DFT results

[r2SCAN with spin–orbit coupling] Sr(AsF6)(BF4) (Pnma): valence-band spin-splitting energy = 0.00 meV, coefficient α of the SOC-induced valence-band spin splitting = 0.00 eV Å, magnitude of the conduction-band spin splitting = 0.00 meV, CB spin-splitting coefficient α = 0.00 eV Å
[r2SCAN with spin–orbit coupling] HfOsBe4 (F-43m): valence-band spin-splitting energy = 36 meV, coefficient α of the SOC-induced valence-band spin splitting = 0.18 eV Å, magnitude of the conduction-band spin splitting = 66 meV
[r2SCAN with spin–orbit coupling] orthorhombic CsCeScS5 (Cmcm): valence-band spin-splitting energy = 0.00 meV, coefficient α of the SOC-induced valence-band spin splitting = 0.00 eV Å, magnitude of the conduction-band spin splitting = 0.00 meV, CB spin-splitting coefficient α = 0.00 eV Å
[r2SCAN with spin–orbit coupling] monoclinic C17H21BrO (P2_1): valence-band spin-splitting energy = 0.00 meV, magnitude of the conduction-band spin splitting = 0.00 meV
[r2SCAN with spin–orbit coupling] monoclinic LiCuF4 (P2_1/c): valence-band spin-splitting energy = 0.00 meV, coefficient α of the SOC-induced valence-band spin splitting = 0.00 eV Å, magnitude of the conduction-band spin splitting = 0.00 meV, CB spin-splitting coefficient α = 0.00 eV Å
[r2SCAN with spin–orbit coupling] tetragonal BaCaSi (P4/nmm): valence-band spin-splitting energy = 0.00 meV, coefficient α of the SOC-induced valence-band spin splitting = 0.00 eV Å, magnitude of the conduction-band spin splitting = 0.00 meV, CB spin-splitting coefficient α = 0.00 eV Å
[r2SCAN with spin–orbit coupling] rhombohedral Li2PaSbO6 (R-3): valence-band spin-splitting energy = 0.00 meV, coefficient α of the SOC-induced valence-band spin splitting = 0.00 eV Å, magnitude of the conduction-band spin splitting = 0.00 meV, CB spin-splitting coefficient α = 0.00 eV Å
[r2SCAN with spin–orbit coupling] tetragonal Cs2CaNb2O7 (I4/mmm): valence-band spin-splitting energy = 0.00 meV, coefficient α of the SOC-induced valence-band spin splitting = 0.00 eV Å, magnitude of the conduction-band spin splitting = 0.00 meV, CB spin-splitting coefficient α = 0.00 eV Å
[r2SCAN with spin–orbit coupling] Bi3B5O12 (Pnma): valence-band spin-splitting energy = 0.00 meV, coefficient α of the SOC-induced valence-band spin splitting = 0.00 eV Å, magnitude of the conduction-band spin splitting = 0.00 meV, CB spin-splitting coefficient α = 0.00 eV Å
[r2SCAN with spin–orbit coupling] tetragonal Ba4Bi2S (I4/mmm): valence-band spin-splitting energy = 0.00 meV, coefficient α of the SOC-induced valence-band spin splitting = 0.00 eV Å, magnitude of the conduction-band spin splitting = 0.00 meV, CB spin-splitting coefficient α = 0.00 eV Å
[r2SCAN with spin–orbit coupling] RbV2AsO8 (P-3): valence-band spin-splitting energy = 0.00 meV, coefficient α of the SOC-induced valence-band spin splitting = 0.00 eV Å, magnitude of the conduction-band spin splitting = 0.00 meV, CB spin-splitting coefficient α = 0.00 eV Å
[r2SCAN with spin–orbit coupling] Fr2HgF4 (I4/mmm): valence-band spin-splitting energy = 0.00 meV, coefficient α of the SOC-induced valence-band spin splitting = 0.00 eV Å, magnitude of the conduction-band spin splitting = 0.00 meV, CB spin-splitting coefficient α = 0.00 eV Å